First-principles data

compound; system; functional; remark; result
polar orthorhombic (Pca21) HfO2 with Al on 12.5% of the cation sites and F on 6.25% of the anion sites; zero external stress, one Hf28Al4O60F4 SQS supercell, one domain, index 1 for the long axis and 3 for the polar axis, pointing along P relative to fluorite; LDA; "not checked against measurements; a more distorted form of the stress-free polar phase is lower"; substrate-clamped piezoelectric response d33,f along c -3.57 pm/V
Ca-substituted wurtzite ZnO (25% cation-site substitution); (0001) film, 0% epitaxial strain, one Zn36Ca12O48 SQS supercell, single-domain state; r2SCAN+rVV10; this method missed its lab check; substrate-clamped piezoelectric constant d33,f in the out-of-plane direction 13.40 pm/V